a shorted capacitor of wurtzite Al0.86B0.14N (0001) between N-ended VN(111) electrodes, 8 cation planes thick, ordered alloy with zigzag chains of the rarer cation, rock-salt VN strained to fit the film, single domain; r2SCAN+rVV10 (remark: not checked against measurements; an electrode reconstructed; an interface reacted; sensitive to spin); E$_⊥$ in the film (normal to the film plane, negative if opposing P) -1.0 MV/cm
SiBrI$_2$ adsorbed on Si-terminated ZrSi$_2$(021) (axes c < a < b); optB88-vdW//rev-vdW-DF2 (remark: the same calculation in rev-vdW-DF2 missed its lab check; some starts fell apart, so it may be short-lived); formation energy w.r.t. HBr(g) + SiH$_4$(g) + HI(g) + H$_2$(g) -3.62 eV
amorphous InGaZnO4 with 6.9 OH per nm², band of the Ga-O stretch of OH bonded to Ga and W (mixed with the antisymmetric W-F stretch of F bonded to W; Ga-F stretch of F bonded to Ga and W; one mode per cell) at the reacting site before the step O-H* + O-WF5* → (O)2WF4* + HF (earlier: WF6 binds at O-H and loses F as HF), 1.2 nm² cell; r2SCAN+rVV10 (remark: such values missed their lab check in r2SCAN+rVV10; one small patch, and a learned potential made the glass); harmonic frequency 588 1/cm
amorphous mixed oxide of indium, gallium and zinc in the atomic proportions 3:2:1, O atom (bonded to 1 In and 2 Ga; to 2 In and 2 Ga without the defect; 2.20 Å from the defect) at interstitial H (charge -1; as a hydroxyl; nearest metals Zn at 2.4 Å, Zn at 2.6 Å, Ga at 2.7 Å, In at 2.7 Å and In at 3.0 Å); r2SCAN meta-GGA (remark: such values missed their lab check; a learned potential made the glass; metals trap two of the electrons, and in HSE06 such forms are almost never as stable as charge +1; includes a lasting rearrangement of the glass); electric quadrupole coupling constant C_Q of the O-17 nucleus 4.35 MHz; asymmetry η$_Q$ of the quadrupole coupling tensor 0.84
amorphous mixed oxide of indium, gallium and zinc in the atomic proportions 5:1:6, In atom (bonded to 5 O; 3.82 Å from the defect) at an O vacancy with one H 3.7 Å away (charge -1; as H on metal; the missing O was bonded to 2 In and 2 Zn; the metals nearest to the vacant site are Zn at 1.8 Å, In at 2.0 Å, Zn at 2.3 Å, In at 2.7 Å and In at 3.4 Å); HSE06 on r2SCAN geometries (remark: such values missed their lab check, which had only other elements; a learned potential made the glass; it may ionize in a larger cell; metals trap two of the electrons, and in HSE06 such forms are almost never as stable as charge +1); nuclear quadrupole interaction constant C_Q(¹¹⁵In) 221 MHz
Ag at the (20-21)[1-210] symmetric tilt grain boundary in hcp Ru, one solute atom per 0.72 nm²; GGA-PBEsol (remark: the same calculation in r2SCAN missed its lab check); energy change on moving the solute from a substitutional site in bulk Ru to the most stable segregation site -0.97 eV
gas-phase dissociative ionization e⁻ + MnCp(CO)2(NCMe) → Mn(CO)2(NCMe)⁺ (rearranged) + Cp + 2 e⁻, NCMe: acetonitrile; r2SCAN-D4//ωB97X-D3(BJ) (remark: not checked against measurements; the double hybrid and the other functionals disagree); reaction threshold energy from thermochemistry at 0 K 10.05 eV
tetragonal Hf$_{0.5}$Zr$_{0.5}$O$_2$:Mg,Nb (P42/nmc, 6.25% Mg and 12.5% Nb relative to all cations), zero stress, one Hf$_{13}$Zr$_{13}$Nb$_4$Mg$_2$O$_{64}$ special quasirandom structure (SQS); r2SCAN+rVV10 (remark: not checked against measurements; the tetragonal cell is distorted, and is tetragonal only on average); smallest pseudocubic lattice constant 5.047 angstrom; b$_{pc}$ (a$_{pc}$ ≤ b$_{pc}$ ≤ c$_{pc}$) 5.050 angstrom; length of the longest pseudocubic cell edge 5.202 angstrom
[Fe(C$_9$H$_6$NO)(H$_2$O)$_4$]2+ in water, octahedral, sextet, ligand bound by 1 phenolic O and 1 ring N; ligand, in any protonation state: 8-hydroxyquinolinate; B3LYP-D4/C-PCM with no outer waters (remark: a ligand is largely a radical, so the oxidation state is only formal); Fe–O_phenolic distance 1.972 angstrom; Fe–N(ring) bond length 2.146 angstrom; shortest iron–water bond length 2.113 angstrom; maximum Fe–O(water) bond length 2.121 angstrom
InGaZnO4 (R3m) with Y on 11.1% of the In sites (1.4×10²¹ cm⁻³), crystal with Ga and Zn in separate layers, periodic array of neutral dopants, at the undoped r2SCAN lattice; r2SCAN meta-GGA (remark: not checked against measurements); mean Δa/a$_0$ (free cell) 0.189 %; lattice strain parallel to c on releasing the cell constraint -0.228 %; lattice strain ε$_{⊥c}$ for an unconstrained cell 0.397 %; linear lattice strain per unit dopant concentration 1.39 Å3; computed change in E$_g$ due only to the lattice strain from the dopants -0.011 eV
gas-phase Ni(dmap)2 + CH$_3$ ⟶ Ni(CH$_3$N(CH$_2$)CH$_2$CH(CH$_3$)O)(dmap) + CH$_4$, dmap: 1-dimethylamino-2-propoxide; PBE0-D3(BJ)//ωB97X-D3(BJ) (ωB97X-V for some structures) (remark: the same calculation in ωB97M-V missed its lab check on transition metals' reaction enthalpies; spin-contaminated); enthalpy of reaction at 298 K -78.8 kJ/mol
(110) face of bare niobium, ordered monolayer of the carboxylic acid C7H6O2 (R-COOH → RCOO* + ½ H2, R = phenyl), molecules packed at 5.21 per nm², 2 to a cell; rev-vdW-DF2 (remark: this kind of calculation missed its lab check; a carboxylate has bent over, and binds through its carbon too); monolayer thickness d between the uppermost atoms of the uncoated substrate and of the molecules, neglecting H 6.1 angstrom